Simulation summary

a-InGaZnO (In:Ga:Zn = 5:1:3), O atom (bonded to 3 In and 1 Zn at 2.07 to 2.29 Å), undefected host, quenched structure no. 6 | LAK on r2SCAN geometries (remark: such values missed their lab check; a learned potential made the glass) | quadrupole coupling C_Q of ¹⁷O 3.55 MHz
Si on Ga's site with added H near the interface of pseudomorphic Al0.25Ga0.75N on GaN(0001), 4.2 Å into the Al0.25Ga0.75N from interface 1, the Ga face, (0001), of GaN against Al0.25Ga0.75N | HSE06 (remark: one site in one model; not checked against measurements) | binding energy (positive if bound) relative to a free H atom (Fermi level at the CBM of GaN) 1.15 eV